Simulation summary

r2SCAN predicts that CoSe (space group P63/mmc) has a near-Fermi-level density of states (DOS, window half-width ≈ 0.2 eV) of 0.806 states/eV per atom.
LDA predicts that Co1 Cr1 Fe1 Si1 (space group F4̄3m, no. 216) (at 5 GPa) has a near-Fermi-level density of states (DOS, window half-width ≈ 0.2 eV) of 0.993 states/eV per atom, an average electron speed at the Fermi level of 1.600 10⁵ m/s, a spin polarization ratio near the Fermi energy of -35.80 % and a highest spin magnetic moment among all atomic sites of 1.643 μ_B.
PBE predicts that Ge4 Mn3 Mo1 (space group R3, no. 146) has a near-Fermi-level density of states (DOS, window half-width ≈ 0.2 eV) of 0.547 states/eV per atom, a spin polarization ratio near the Fermi energy of 14.29 % and a highest spin magnetic moment among all atomic sites of 2.450 μ_B.
PBE gives Fe2 Ta1 (space group Fd3̄m, no. 227) a near-Fermi-level density of states (DOS, window half-width ≈ 0.2 eV) of 1.298 states/eV per atom, a spin polarization ratio near the Fermi energy of -16.58 % and a highest spin magnetic moment among all atomic sites of 1.315 μ_B.
PBEsol predicts that Se1 Ti1 (space group P6₃/mmc, no. 194) (+2.4% biaxial strain in the (0001) plane) has a near-Fermi-level density of states (DOS, window half-width ≈ 0.2 eV) of 0.712 states/eV per atom, an average electron speed at the Fermi level of 2.546 10⁵ m/s, an energy relative to the unstrained structure of 10.73 meV per atom and a mean in-plane stress (negative in compression) of 4.015 GPa.
r2SCAN predicts that N4 Nb2 Ta1 Ti1 (space group P4/mmm, no. 123) (at 6 GPa) has a near-Fermi-level density of states (DOS, window half-width ≈ 0.2 eV) of 0.421 states/eV per atom.
PBEsol gives Al3 Co1 Ti2 (space group P4mm, no. 99) a near-Fermi-level density of states (DOS, window half-width ≈ 0.2 eV) of 0.807 states/eV per atom.
r2SCAN predicts that Ta (space group Im-3m) has a near-Fermi-level density of states (DOS, window half-width ≈ 0.2 eV) of 1.231 states/eV per atom and an average electron speed at the Fermi level of 6.361 10⁵ m/s.